According to r2SCAN+U, CeYbSi2O7 in C2 has a cell volume per atom of 13 Å^3/atom.
At the r²SCAN level, calcite-type InBO₃ shows a 2p orbital population per O atom (occupied states) of 4.9 and an occupied O 2p band center relative to the valence band maximum of -2.78 eV.
According to r²SCAN, AlWCo₂ in No. 123 (remark: metallic, and in good metals electrons carry most of the heat) has a K/G of 1.41, a vl of 5.67 km s⁻¹, a vt of 3.43 km s⁻¹, an average sound speed v_avg of 3.79 km s⁻¹, a Debye temperature of 487 K and a minimum lattice thermal conductivity of 1.3 W m-1 K-1.
At the r²SCAN level, LaSc3Al4 in Pmma shows a 5d orbital population per La atom (occupied states) of 2.7, a centroid of the occupied La 5d PDOS (EF = 0) of -1.97 eV, a 4f orbital population per La atom (occupied states) of 0.1, a centroid of the occupied La 4f PDOS (EF = 0) of -1.22 eV, a 3d orbital population per Sc atom (occupied states) of 1.9 and a centroid of the occupied Sc 3d PDOS (EF = 0) of -1.59 eV.
At the r²SCAN level, Au₃Ca₂Sr in No. 123 (remark: metallic, and in good metals electrons carry most of the heat) shows a carrier thermal conductivity at 300 K according to the Wiedemann–Franz law of 55 W m-1 K-1, a K/G of 2.43, a vl of 3.07 km s⁻¹, a vt of 1.58 km s⁻¹, an average sound speed v_avg of 1.77 km s⁻¹, a Debye temperature of 181 K and a minimum lattice thermal conductivity of 0.41 W m-1 K-1.
According to r²SCAN, SnCoMn₂ in No. 44 has a Bader partial charge averaged over Mn sites of 0.33 e, a Bader partial charge averaged over Co sites of -0.30 e and a Bader partial charge averaged over Sn sites of -0.37 e.
According to r²SCAN, CaSc2Zn3 in P4/mmm has an unscreened free-electron (Drude) plasma energy of 4.02 eV, a lowest of the three principal unscreened plasma energies of 2.81 eV, a position of the lowest plasmon resonance of 12.63 eV, a quasi-static Q_LSPR (−ε1/ε2) at 633 nm of 0.08, an αs (opaque sample) of 44 % and a visible transmittance T_vis at a film thickness of 10 nm of 33 %.
According to r²SCAN, Co₂Zr₄Hf₃ in No. 12 has a reflectivity (450 nm) of 51 %, a reflectivity (550 nm) of 55 %, a reflectivity (633 nm) of 55 % and a reflectivity (650 nm) of 55 %.
At the HSE06 level, Mn₅MgO₇F in No. 160 shows a maximum magnitude of the atomic-sphere moment μ(Mn) of 4.24 μB and a maximum magnitude of the atomic-sphere moment μ(O) of 0.21 μB.
At the r²SCAN level, Ag₃FrF₆ in No. 1 shows an enthalpy of formation of -1.6 eV atom⁻¹.
According to r²SCAN, Al₂Ca in No. 74 has a magnitude of the Al quadrupole coupling constant of 3.50 MHz and a max. NQR freq. (Al) of 1.03 MHz.
At the r²SCAN level, MgB₉N in No. 166 shows a second-order elastic constant C11 of 487 GPa, a second-order elastic constant C12 of 92.4 GPa, a second-order elastic constant C13 of 101 GPa, a second-order elastic constant C33 of 393 GPa, a second-order elastic constant C44 of 178 GPa and a second-order elastic constant C14 of -33.0 GPa.
At the r2SCAN+U level, CuPb₃Ge₅O₁₄ in No. 15 shows an enthalpy of formation of -1.7 eV atom⁻¹.
At the r2SCAN+rVV10 level, In2TeS5 in P1 shows a me* at 46° from the (100) plane normal of 0.54 mₑ, an effective mass of electrons at an angle of 11° to the normal of the ab plane of 0.99 mₑ and an electron effective mass at 29° from the a axis of 7.2 mₑ.
According to r2SCAN+rVV10, SmTlS₂ in No. 166 has an in-plane (ab) hole effective mass of 0.53 mₑ and a c-axis hole effective mass of 0.22 mₑ.
According to r²SCAN, FeKS₂ in No. 15 has a ⟨V_Bader⟩(K) of 22.1 Å^3, a ⟨V_Bader⟩(Fe) of 11.6 Å^3 and a ⟨V_Bader⟩(S) of 33.2 Å^3.
At the r²SCAN level, WNi2Rh in I-4m2 shows a Fermi-level density of states of 0.63 per eV per atom.
At the r²SCAN level, TiSr₃Ge₂O₉ in No. 164 shows a 3d orbital population per Ti atom (occupied states) of 2.0, an occupied Ti 3d band center relative to the valence band maximum of -3.50 eV, a 4s orbital population per Ge atom (occupied states) of 0.6, an occupied Ge 4s band center relative to the valence band maximum of -8.05 eV, a 4p orbital population per Ge atom (occupied states) of 0.9 and an occupied Ge 4p band center relative to the valence band maximum of -4.95 eV.
At the r²SCAN level, VNb₂Ti₆ in No. 12 shows a minimum titanium–vanadium bond distance d_min of 2.72 Å, a minimum titanium–niobium bond distance d_min of 2.77 Å, a closest Ti–Ti contact distance of 2.79 Å and a closest Nb–Nb contact distance of 2.81 Å.
According to r2SCAN+rVV10, Sc₂S₂IBr in No. 25 has a Bader partial charge averaged over Sc sites of 1.87 e, a Bader partial charge averaged over S sites of -1.26 e, a Bader partial charge averaged over I sites of -0.57 e and a Bader partial charge averaged over Br sites of -0.66 e.
At the HSE06 level, TiCs₂F₅ in No. 47 shows a calculated energy band gap of 3.3 eV.
According to r²SCAN, L12 Ir₃V has a V 3d partial density of states at the Fermi level per eV per V atom of 0.62 and an Ir 5d partial density of states at the Fermi level per eV per Ir atom of 0.35.
According to GW (G0W0 from r2SCAN), Bi₂GeO₅ in No. 36 has a calculated energy band gap of 4.2 eV. Experimentally, Bi2GeO5 (orthorhombic, Cmc21) has an optical gap of 3.35 eV (powder, nanostructure, from absorption edge near 370 nm, nanosheet microflowers, UV-vis diffuse reflectance).
According to r²SCAN, BaLuCuSe2S in Cmcm has a conduction-band density-of-states effective mass of 0.54 mₑ, a conduction band effective density of states Nc at 300 K of 1e+19 per cm³, an energy separation to the next conduction band of 0.60 eV, a hole mass of 0.78 mₑ, a hole DOS effective mass of 0.85 mₑ and an effective density of states at the valence band edge at 300 K of 2e+19 per cm³.